Task: estimate the rev-vdW-DF2 on r2SCAN+rVV10 geometries result for one H2 molecule in amorphous ZnSnO3 (remark: not checked against measurements; a learned potential made the glass; for the intact gas, which may also react with the glass; in some cells one of the path's saddles is unconfirmed, so the barrier may be too low, or a lower path may be missing, or the gas reacts beyond the saddle, or the energy may include a settling of the glass, or a lower site may be missing).
Answer: activation energy for diffusion, from the most stable site to the top of the easiest path through the glass (median of 3 cells) 1.40 eV

Task: estimate the r2SCAN+rVV10 result for one Kr atom in amorphous TiSi2O6 (remark: not checked against measurements; a learned potential made the glass; in some cells counted from a lower form of the glass).
Answer: activation energy for diffusion, from the most stable site to the top of the easiest path through the glass (median of 5 cells) 2.09 eV and ZPE-corrected diffusion barrier (highest point on the lowest-barrier path through the glass, relative to the most stable site, median of 5 cells) 2.11 eV

Task: estimate the r2SCAN on r2SCAN+rVV10 geometries result for one CO2 molecule in Si30B8O72 model of borosilicate glass with four B for every 15 Si (remark: not checked against measurements; the glass is a bond-switching model; in some cells a lower site may be missing).
Answer: activation energy for diffusion, from the most stable site to the top of the easiest path through the glass (median of 5 cells) 1.29 eV

Q: What does r2SCAN+rVV10 give for one HCl molecule in hydrogenated amorphous SiCN with 21 atomic percent hydrogen (simulated as Si46N32C26H28) (at one cell's bottleneck, in a ring of 10 Si, 6 C and 4 N atoms, centred 1.77 Å from the nearest atom of the undisturbed glass, closest contact H to H 1.42 Å) (remark: not checked against measurements; the glass is a bond-switching model; for the intact gas, which may also react with the glass; counted from a lower form of the glass)?
A: The energy barrier for diffusion along the easiest path through the glass (highest point minus lowest-energy site) is 1.48 eV.

Q: What does rev-vdW-DF2 on r2SCAN+rVV10 geometries give for one N2 molecule in amorphous La2Si2O7 (at one cell's bottleneck, in a ring of 2 La, 3 Si and 5 O atoms, centred 0.7 Å from the nearest atom of the undisturbed glass, closest contact N to O 2.47 Å) (remark: not checked against measurements; a learned potential made the glass; bonds of the glass change; a lower site may be missing)?
A: The energy barrier for diffusion along the easiest path through the glass (highest point minus lowest-energy site) is 2.28 eV.